Computed values

Ti2TaNbCo12 (P4/mmm) by WC → density of states within about 0.4 eV of the Fermi energy 1.257 states/eV per atom
MoZrSeTe₃ (#156), shear strain of +2.25% between the [11-20] and [0001] directions by OFR2 → density of states within about 0.4 eV of the Fermi energy 0.315 states/eV per atom
Si₅C (#10), (001) plane strained biaxially by -2.25%, remaining dimensions unchanged by PBEsol → density of states within about 0.4 eV of the Fermi energy 0.151 states/eV per atom
Ti₃MoCo₂Si₂Ge (#44) by HSE06 → density of states within about 0.4 eV of the Fermi energy 0.352 states/eV per atom
C₄H₄P₈ (#14) by PBEsol+D3(BJ) → density of states within about 0.4 eV of the Fermi energy 0.183 states/eV per atom
AgC₂Se₂O₆F₆ (#2), constrained to the AgC₂S₂O₆F₆ lattice by PBEsol+D3(BJ) → density of states within about 0.4 eV of the Fermi energy 0.163 states/eV per atom
VMoSiGe₃ (#8) by TASK → density of states within about 0.4 eV of the Fermi energy 0.319 states/eV per atom
Sn₃InN₂ (#194), external pressure of 16 GPa by PBEsol → density of states within about 0.4 eV of the Fermi energy 0.257 states/eV per atom